{"formula": "CsCl-type ScZn", "case": "(110) surface plane, 9.3 Å film", "xc": "r²SCAN", "avg. NN distance rNN [Å]": 2.856, "film thickness t from the outermost nuclear positions [Å]": 7.133, "minimum nearest-neighbour distance [Å]": 2.847}
{"formula": "C2CsN5", "sg": "C2/c, monoclinic", "xc": "optB88-vdW", "remark": "doubtful: it includes the strain energy of another functional's geometry", "formation enthalpy [eV per atom]": -0.02}
{"formula": "Al5CoNi2Ru2", "sg": "P4/mmm, tetragonal", "case": "(110) surface plane, 8.3 Å film", "xc": "HSE06", "magnetic moment per atom [μB per atom]": 0.09}
{"formula": "CuPt2", "sg": "P63/mmc, hexagonal", "case": "(0001) surface plane, 19.7 Å film", "xc": "HSE06", "vacuum work function [eV]": 5.72}
{"formula": "Al4Ga4N7P", "sg": "Pm, monoclinic", "xc": "optB88-vdW", "theoretical occupied-unoccupied gap [eV]": 0.000}
{"formula": "ZrCl2I2", "sg": "P2/c", "xc": "r²SCAN+rVV10", "theoretical largest Eg near the Fermi energy [eV]": 2.396, "theoretical occupied-unoccupied gap [eV]": 2.396}
{"formula": "La3NPSb", "sg": "P21/m, monoclinic", "case": "(110) surface plane, 11.5 Å film", "xc": "AM05", "E_vac − E_CBM [eV]": 2.48}
{"formula": "Al5Ga", "sg": "P-3m1, trigonal", "case": "(10-10) surface plane, 9.9 Å film", "xc": "r²SCAN", "avg. NN distance rNN [Å]": 2.782, "film thickness t from the outermost nuclear positions [Å]": 8.918, "minimum nearest-neighbour distance [Å]": 2.761}